Ti2Mo6CN3 (C2), phosphorus on the nitrogen site (PN) (next to 6 Mo), site fraction 1/9 by LDA (remark: doubtful: it includes the strain energy of another functional's geometry) → substitutional energy 3.50 eV
Hf2Zr2S3Se5 (Pm), In substituting for Zr (next to 1 S and 5 Se), 1 in 4 by r2SCAN+D3(BJ) → substitutional energy 4.24 eV
karrooite (magnesium dititanate) (Cmcm), silicon on the oxygen site (SiO) (next to 2 Mg and 2 Ti), site fraction 1/30 by HSE06 → substitutional energy 10.82 eV
ilmenite-type zinc metasilicate (R-3), bismuth on the zinc site (BiZn), site fraction 1/8 by PBEsol → substitutional energy 4.64 eV
ordered Mg0.5Zn0.5O (P3m1), indium on the magnesium site (InMg) (site 2 of 3), site fraction 1/9 by PBEsol → substitutional energy 3.57 eV
CuMn2Sn2 (P2/c), bismuth on the tin site (BiSn) (6-fold site), site fraction 1/12 by HSE06 (remark: doubtful: it includes the strain energy of another functional's geometry) → substitutional energy 0.16 eV
AgCu2 (Fd-3m), indium on the silver site (InAg), site fraction 1/8 by PBEsol (remark: doubtful) → substitutional energy -0.28 eV
ordered Ge1.5Si5.5C (P1), nitrogen on the carbon site (NC) (next to 4 Si), site fraction 1/4 by PET-OMAD-S (machine-learned potential) → substitutional energy -1.20 eV
iron trigallide (P42/mnm), manganese on the iron site (MnFe), site fraction 1/8 by PBEsol → substitutional energy 0.57 eV
chalcopyrite zinc tin phosphide (I-42d), rhenium on the zinc site (ReZn), site fraction 1/8 by GAM (remark: doubtful) → substitutional energy 2.11 eV
D024 TiPt3, silicon on the platinum site (SiPt) (site 2 of 2), site fraction 1/24 by r2SCAN-L → substitutional energy 0.84 eV
VCo3Si5 (I-4m2), nickel on the cobalt site (Ni(Co)) (next to 8 Si), site fraction 1/12 by r2SCAN → substitutional energy -0.34 eV
Al6Ge5 (R-3c), magnesium on the aluminum site (MgAl), site fraction 1/24 by r2SCAN → substitutional energy 0.14 eV
La4Bi3Te (I4/mmm), germanium on the bismuth site (GeBi) (site 1 of 2), site fraction 1/12 by PET-OMat-S (machine-learned potential) → substitutional energy 0.35 eV
CaCrF6 (R-3), bismuth on the calcium site (BiCa), site fraction 1/4 by PBEsol → substitutional energy 4.14 eV
NaH4O2I (P-1), Se substituting for I, 1 in 6 by r2SCAN+D3(BJ)-ATM → substitutional energy 2.45 eV